Simulation summary

According to GGA-PBE, cubic Ru₃Pt in Pm-3m has a mean atomic volume of 14.2 Å³ per atom. According to GGA-PBEsol, orthorhombic KTiSn₂O₆ in Amm2 has a mean atomic volume of 19.4 Å³ per atom.